Simulation summary

| compound | symmetry | functional | result |
|---|---|---|---|
| Br6 Li1 Ru1 | C2/m | r²SCAN+rVV10 | average QTAIM atomic volume of Li 3.8 Å3; average QTAIM atomic volume of Ru 13.5 Å3; average QTAIM atomic volume of Br 32.6 Å3 |
| Al1 Br6 Ga3 | Cmc2₁ | HSE06 hybrid DFT | calculated bandgap energy 3.49 eV |
| Bi1 La4 S2 Se1 | P2/m | r²SCAN+rVV10 | V/N 28.6 A^3/atom |
| Co1 Cr1 Ge1 O6 | P4₂nm | r²SCAN+U | Co–O nearest-neighbor distance 1.87 angstrom; Cr–O nearest-neighbor distance 1.87 angstrom; Ge–O nearest-neighbor distance 1.87 angstrom |